Formula	Space group	System	Theory	Remark	Highest phonon wavenumber at q = 0 (without LO–TO splitting) [cm⁻¹]
AgCSe3	No. 167	-	MACE-MPA-0 (machine-learned potential)	doubtful: it relaxed to a cell whose proportions differ from the given one's by over 8%; without LO-TO splitting	583
AgPd3Hf2	No. 99	-	PBEsol	without LO-TO splitting	189
C5H5Br2N	No. 29	6 GPa	rVV10	without LO-TO splitting	3186
RhZr8	No. 139	-	MACE-MPA-0 (machine-learned potential)	without LO-TO splitting	149
TiTaSi	No. 129	-	HISS	without LO-TO splitting	410
Sr2PdCd	P4/mmm	-	PBEsol	without LO-TO splitting	137
Ni5PbGe	P4/mmm	-	PBEsol	without LO-TO splitting	302
Zn6HgSe7	No. 160	-	Stillinger-Weber (force field)	without LO-TO splitting	334
Mn4Pd8MgGaBi2	C2/m	-	PBEsol	without LO-TO splitting	293
Sc2RuBi3O9	No. 164	-	PBEsol	without LO-TO splitting	781
CoMo2Ni3GeSi5	P4mm	-	MACE-MPA-0 (machine-learned potential)	without LO-TO splitting	345
Ti3Te4	No. 176	-	HSE06	without LO-TO splitting	285